{"formula": "NbFeAs", "sg": "F4̄3m, no. 216", "xc": "r2SCAN", "heat of formation [eV atom⁻¹]": -0.47}
{"formula": "Ti₅WC₃", "sg": "P3m1, no. 156", "xc": "PBEsol", "resistivity ρ at 300 K [μΩ cm]": 45.0}
{"formula": "Sc₂AuCu", "sg": "Fm3̄m, no. 225", "xc": "r2SCAN", "remark": "without LO-TO splitting", "highest optical phonon frequency at Γ [1/cm]": 232}
{"formula": "LiCuInAlTe₂S₂", "sg": "P1, no. 1", "xc": "revPBE0", "calculated band gap [eV]": 2.96}